First-principles data

According to r2SCAN and r2SCAN+rVV10, hexagonal As2Ba3P (P-62m, no. 189) has a low-frequency dielectric constant of 13.0.
According to r2SCAN+U+rVV10 and HSE06, tetragonal cesium manganese bromide Cs3MnBr5 (I4/mcm, no. 140) has a low-frequency dielectric constant of 5.9.
According to r2SCAN and r2SCAN+rVV10, monoclinic S3SeSn2 (Pm, no. 6) has a low-frequency dielectric constant of 14.0.
At the r2SCAN level, Ca2ZrSnO6 (R3) shows a low-frequency dielectric constant of 17.5.
At the r2SCAN level, β-Li2O3Ti shows a low-frequency dielectric constant of 30.4. Experimentally, it has a static permittivity of 22 (ceramic, microwave frequency).
At the r2SCAN level, LiBrO4·H2O (C2/c) shows a low-frequency dielectric constant of 5.8.
According to r2SCAN+rVV10 and HSE06, Ni(C2H8N2)(C2O4) (C2/m) has a low-frequency dielectric constant of 3.7.
According to r2SCAN, orthorhombic Ba2C2F3O6Y (Pbcn, no. 60) has a low-frequency dielectric constant of 8.7.